DFT results

- O vacancy near the amorphous La2O3/amorphous HfO2 interface, 0.4 Å into the amorphous HfO2 from interface 2, at a site bonded to 3 Hf + 1 La: r2SCAN (remark: one site in one model; the glass itself may hold the carrier; the same calculation in HSE06 missed its lab check) (0/-1) charge transition level above the a-La2O3 VBM 3.40 eV
- O vacancy with added NH near the a-La2O3/a-SiO2 interface, 1.8 Å into the amorphous La2O3 from interface 1: TASK (remark: one site in one model; a metastable level in HSE06; the passivant doesn't stay bonded at the defect; its depth differs with its charge; the same calculation in HSE06 missed its lab check) (-1/-2) charge transition level above the a-La2O3 VBM 2.95 eV